First-principles data

rutile TiO2 with 1 Al for Ti and 1 F for O in 8 formula units, lowest arrangement found, (110) film clamped to the lattice of IrO2, space group Cm, the ideal rutile cell's axes a ≤ b, single domain at 0 K and fixed strain / DFT (PBEsol) (remark: the same calculation in r2SCAN+rVV10 missed its lab check; the cell is polar, so this may be a frozen ferroelectric's response; undoped rutile TiO2 comes out much too soft) / average total (electronic + ionic) dielectric constant: 64.6 / static out-of-plane permittivity: 92.7 / total (electronic + ionic) dielectric constant along a: 74.8 / b-axis static dielectric constant: 74.8 / static k value in the c direction: 44.3
nitrogen-doped polar orthorhombic Hf0.5Zr0.5O2 (space group Pca2_1), N on 3.12% of anion sites, compensating V_O on 1.56% of O sites, no applied stress, one SQS realization with cell contents Hf16Zr16O61N2 / DFT (r2SCAN) / mean static k value at fixed strain: 23.4 / static relative permittivity εr along the long axis a at constant strain: 20.6 / ε22(0), electronic plus ionic, at fixed strain: 24.7 / static dielectric constant along the polar c axis at fixed strain: 24.8
(100)-oriented anatase TiO2/ZrO2 superlattice, 2 and 1 cation planes in turn, stress-free, space group C2/m, the ideal anatase cell's axes, single domain at 0 K and fixed strain / r2SCAN+rVV10 with PBEsol's Born charges and ε∞ (remark: this method missed its lab check) / average total (electronic + ionic) dielectric constant: 56.4 / zero-frequency relative permittivity along the layer normal: 55.5 / total (electronic + ionic) dielectric constant along a: 55.5 / b-axis static dielectric constant: 88.1 / static k value in the c direction: 25.7
Ruddlesden-Popper phase Sr2TiO4 with 1 Hf substituted for Ti in a cell of 4 formula units, stress-free, space group P4/m, the ideal Ruddlesden-Popper cell's axes a ≤ b, single domain at 0 K and fixed strain / DFT (LDA) (remark: the same calculation in r2SCAN+rVV10 missed its lab check) / average total (electronic + ionic) dielectric constant: 58.5 / total (electronic + ionic) dielectric constant along a: 78.7 / b-axis static dielectric constant: 78.7 / static k value in the c direction: 18.0
Ba-doped tetragonal (P42/nmc) Hf0.5Zr0.5O2 with Ba on 9.38% of cation sites and compensating vacancies on 4.69% of O sites, no applied stress, one SQS realization with cell contents Zr15Hf14Ba3O61 / r2SCAN+rVV10 (remark: this method missed its lab check; the tetragonal cell is distorted, and is tetragonal only on average) / mean static k value at fixed strain: 29.6 / smallest principal value of εr^S (static): 25.8 / intermediate principal static dielectric constant (strain-clamped): 30.3 / largest principal static dielectric constant at fixed strain: 32.7
(Sc, Nb) co-doped monoclinic ZrO2 (P21/c) with 3.12% Sc and 3.12% Nb on the cation sites, no applied stress, one SQS realization with cell contents Zr30ScNbO64 / DFT (LDA) / mean static k value at fixed strain: 19.8 / smallest principal value of εr^S (static): 16.1 / intermediate principal static dielectric constant (strain-clamped): 20.7 / largest principal static dielectric constant at fixed strain: 22.7
a (111) superlattice of perovskite SrTiO3 and SrHfO3, 1 and 1 cation planes in turn, stress-free, space group P21/c, pseudocubic axes a ≤ b ≤ c, single domain at 0 K and fixed strain / DFT (PBEsol) (remark: the same calculation in r2SCAN+rVV10 missed its lab check; omits the quantum motion that keeps real SrTiO3 non-polar) / average total (electronic + ionic) dielectric constant: 60.8 / zero-frequency relative permittivity along the layer normal: 55.1 / total (electronic + ionic) dielectric constant along a: 60.9 / b-axis static dielectric constant: 60.8 / static k value in the c direction: 60.8
tetragonal (P42/nmc) HfO2 co-doped with 6.25 at.% Sc and 6.25 at.% Nb (cation basis), no applied stress, one SQS realization with cell contents Hf28Sc2Nb2O64 / DFT (LDA) (remark: the same calculation in r2SCAN+rVV10 missed its lab check; the tetragonal cell is distorted, and is tetragonal only on average; the cell is held, and may deform if free; linear only in small fields; functionals disagree widely) / mean static k value at fixed strain: 48.9 / smallest principal value of εr^S (static): 19.3 / intermediate principal static dielectric constant (strain-clamped): 54.8 / largest principal static dielectric constant at fixed strain: 72.7
anatase phase of TiO2, monodomain I41/amd phase under +1% (001) epitaxial strain, ideal anatase axes chosen so that a ≤ b, 0 K, lattice vectors fixed / DFT (LDA) (remark: the same calculation in r2SCAN+rVV10 missed its lab check) / average total (electronic + ionic) dielectric constant: 53.7 / static out-of-plane permittivity: 27.1 / total (electronic + ionic) dielectric constant along a: 67.0 / b-axis static dielectric constant: 67.0 / static k value in the c direction: 27.1
perovskite polymorph of RbTaO3, stress-free, space group Pm-3m, pseudocubic axes a ≤ b ≤ c, single domain at 0 K and fixed strain / DFT (LDA) (remark: the same calculation in r2SCAN+rVV10 missed its lab check; a very soft mode makes the permittivity uncertain along one axis; functionals disagree over twofold along one direction; functionals disagree on whether it's polar; the soft mode is very sensitive to the pseudopotentials) / average total (electronic + ionic) dielectric constant: 1070 / total (electronic + ionic) dielectric constant along a: 930 / b-axis static dielectric constant: 1140 / static k value in the c direction: 1140
monoclinic ZrO2, space group P21/c, with Ti substituted on 18.8% of the cation sublattice, no applied stress, one SQS realization with cell contents Zr26Ti6O64 / DFT (LDA) / mean static k value at fixed strain: 22.1 / smallest principal value of εr^S (static): 17.3 / intermediate principal static dielectric constant (strain-clamped): 23.2 / largest principal static dielectric constant at fixed strain: 25.8
polar orthorhombic (Pca21) Hf0.5Zr0.5O2 with Be on 3.12% of the cation sites and compensating vacancies on 1.56% of the O sites, (001) film at 0% biaxial strain, one quasi-random Zr16Hf15BeO63 cell / DFT (PBEsol) (remark: not checked against measurements) / mean static k value at fixed strain: 23.9 / out-of-plane static dielectric constant at fixed strain: 25.0 / one third of the trace of the optical dielectric tensor: 5.23 / static relative permittivity εr along the long axis a at constant strain: 20.6 / ε22(0), electronic plus ionic, at fixed strain: 26.0 / static dielectric constant along the polar c axis at fixed strain: 25.0